Simulation summary

## bond scission of adsorbed CH<sub>3</sub>C(CH)O that gives CH<sub>3</sub>CCH* and O* on molybdenum (110)
r2SCAN+rVV10//rev-vdW-DF2 results
remark: the same calculation in rev-vdW-DF2 missed its lab check
activation barrier from the adsorbed reactant: 0.10 eV

## isomerization of the cyclic adsorbate cyclo[CCCCHCH]* to ring-opened CCHCHCC* on Ru(10-15)
optB88-vdW//rev-vdW-DF2 results
remark: the same calculation in rev-vdW-DF2 missed its lab check
activation barrier from the adsorbed reactant: 0.18 eV